Computed values

PdPtSi [Pnma], neutral Pd_{Pt} defect, periodic cell with 24 atoms by r2SCAN meta-GGA => mean outward shift of the defect site's first shell of neighbours 0.010 Å, largest shift of a host atom 0.045 Å
Cd4IBr7 [Pm] by MS-PBEl (remark: doubtful: it includes the strain energy of another functional's geometry) => formation energy -0.82 eV per atom